{"compound": "Y6As2PS3", "space_group": "P-1, No. 2", "system": "neutral Y vacancy (VY) (next to 3 As and 3 S), simulation box of 36 atoms", "method": "r2SCAN+SOC", "DOS near E_F (about ±0.4 eV) [states/eV per atom]": 0.257}